The reaction B(C2H5)3(g) + NH2* → NH(B(C2H5)2)* + C2H6(g) (exchange with a surface group; the two bonds swap partners) at a surface Al atom on otherwise pristine AlN(101̄0) surface (a neighbouring N bears H, 1.23 nm² cell) was studied in r²SCAN+rVV10, where its TS bond length of the new B-N bond equals 1.58 angstrom, its TS bond length of the new C-H bond equals 1.37 angstrom, its saddle-point distance R(B···C) of the bond broken in the reaction equals 1.93 angstrom, its saddle-point distance R(N···H) of the bond broken in the reaction equals 1.36 angstrom and its lower bound on the imaginary barrier frequency ω‡ equals 1376 cm-1.